Computed values

Compound, System, Functional, Remark, C_Q(⁷¹Ga) [MHz]
a-InGaZnO4, "Ga atom (bonded to 4 O; 3.82 Å from the defect) at an O vacancy (charge +2; the missing O was bonded to 3 In and 1 Zn; nearest metals Zn at 1.7 Å, In at 2.2 Å, In at 2.3 Å, Ga at 3.1 Å and Ga at 3.3 Å)", LAK on r²SCAN geometries, such values missed their lab check; a learned potential made the glass; includes a lasting rearrangement of the glass, 9.9